Calculated properties

With DFT-PBEsol, we obtain for YTiN (P4/nmm) a formation energy from the elements of -1.21 eV atom⁻¹. Calculations on dimanganese boride (I4/mcm) with r²SCAN+rVV10 yield a formation energy from the elements of -0.21 eV atom⁻¹. As measured, it has a formation enthalpy of -91.6 kJ/mol (tetragonal, 298 K). With DFT-r2SCAN, we obtain for Mn2SiMoC4 (P3m1) a formation energy from the elements of 0.23 eV atom⁻¹. Calculations on SrSnTeO6 (P312) with RPA@r²SCAN yield a formation energy from the elements of -2.01 eV atom⁻¹. Calculations on ordered ZnS0.2Te0.8 (Imm2) with DFT (LDA) yield a formation energy from the elements of -0.46 eV atom⁻¹. Calculations on Y3CoNi2 (P4/mmm) with BEEF-vdW yield a formation energy from the elements of -0.34 eV atom⁻¹. With DFT-r2SCAN, we obtain for TiNb5Sb2 (P-4m2) a formation energy from the elements of -0.37 eV atom⁻¹. With OFR2, we obtain for Ba2PtSi (R3m) a formation energy from the elements of -0.73 eV atom⁻¹.